Calculated properties

| Formula | Space group | System | Method | Remark | Result |
|---|---|---|---|---|---|
| cesium interstitial in amorphous Si₂N₂O | - | E_F = E_CBM − E_g/2 | DD-PBE0 on r2SCAN geometries | not checked against measurements; a learned potential made the glass; the guest binds to a flaw of the glass in some cells | most stable charge state 1 e |
| AlMo₃ | Pm3̄n | vacancy-assisted Ta migration, replacing molybdenum, with a molybdenum-site vacancy as its partner | PBEsol on r2SCAN geometries | the same calculation in r2SCAN missed its lab check; an upper bound | E_a for diffusion at constant c_v 3.54 eV |